Computed values

We ran SevenNet-l3i5+D3(BJ) (machine-learned potential) on a Cl atom occupying a F lattice site in BaCuSeF (P4/nmm) (1 in 8) and found that its ΔE_sub is 2.82 eV. We ran r2SCAN+rVV10 on a Co atom occupying an Al lattice site in Cu3AlTe4 (P-43m) (1 in 4) (remark: doubtful) and found that its ΔE_sub is 1.30 eV. When a Zn atom occupying a Mg lattice site (site 2 of 3) in Ba2Mg4GaSn3 (C222) (1 in 12) is calculated with PET-OMAD-S (machine-learned potential), the ΔE_sub is 0.47 eV. We ran DFT (PBEsol) on a Pb atom occupying a Zr lattice site (17-fold site) in Zr5Ga3O (P6_3/mcm) (1 in 20) and found that its ΔE_sub is 2.20 eV. We ran DFT (PBEsol) on a Ga atom occupying an In lattice site (5-fold site) in CaAg2In2 (Fmmm) (1 in 12) and found that its ΔE_sub is -0.17 eV. When an In atom occupying a Sr lattice site in double perovskite Sr2AlTaO6 (Fm-3m) (1 in 8) is calculated with MACE-MPA-0 (machine-learned potential), the ΔE_sub is 5.25 eV. When a Zr atom occupying a Hf lattice site (site 1 of 3) in HfTaC2 (P3m1) (1 in 9) is calculated with mBEEF (remark: doubtful: it includes the strain energy of another functional's geometry), the ΔE_sub is 0.20 eV. We ran HSE06 hybrid DFT on Sb substituting for Si (next to 3 Co, 5 Sc and 1 Si) in Sc3Co2Si3 (Cmcm) (1 in 18) and found that its ΔE_sub is 0.56 eV. We ran DFT (PBEsol) on a Cd atom occupying an Ag lattice site in Ba3UAgS6 (R-3c) (1 in 4) and found that its ΔE_sub is -0.06 eV. We ran DFT (PBEsol) on a Ta atom occupying a Hf lattice site in Hf2NbMo3 (R-3m) (1 in 8) and found that its ΔE_sub is 0.42 eV. When an O atom occupying a Cl lattice site (site 1 of 2) in Bi2STeCl2 (P3m1) (1 in 8) is calculated with rVV10, the ΔE_sub is 0.90 eV. We ran DFT-LDA on a Te atom occupying an As lattice site (4-fold site) in Ca2AgCu4As3 (C222) (1 in 9) (remark: doubtful: it includes the strain energy of another functional's geometry) and found that its ΔE_sub is 0.13 eV.